First-principles data

Within DFT (r2SCAN), IrCo$_{5}$Zr$_{6}$ [#65] is found to have a magnetic moment per atom of 0.49 μB per atom.

Within r2SCAN+rVV10, BiBa$_{5}$P$_{2}$ [#140] is found to have a magnetic moment per atom of 0.12 μB per atom.